WC gives the Ti2Mo3(1 0 0) surface (C2/m) (19.0 Å film) an electron work function of 3.48 eV. DFT-r2SCAN gives Ba2Ru7O18 (P-1) (remark: doubtful) a lattice parameter a of 6.767 Å, a unit cell dimension b of 7.152 Å and a c-axis length of 7.527 Å. DFT-PBEsol predicts that CsCuF3 (I4/mcm) has a minimum optical phonon frequency ω_min at the Γ point (imaginary modes negative) of 64.82 1/cm. WC gives the Be2Zn3SSe4(0 1 0) surface (Cm) (7.6 Å film) an IP of 5.88 eV. r2SCAN+rVV10 gives the (11-20) surface of beta-SrCN2 (R-3m) (3.9 Å film) an IP of 4.88 eV. DFT-HSE06 gives the LaInPo2(0 1 0) surface (Amm2) (8.9 Å film) a computed E_gap of 1.11 eV. DFT-PBEsol gives the V_Si (q = 0) defect (site 3 of 3) in Hf3Co2Ni4Si6 (C2/m) (45-atom cell, from the pure elements) a formation energy of 2.82 eV. DFT-PBEsol predicts that the Se_Br defect in Rb4PbBr6 (R-3c) (4.17% Se) has a total spin moment per cell of 1 Bohr magnetons and a largest single-site spin moment (m_max) of 0.334 Bohr magnetons.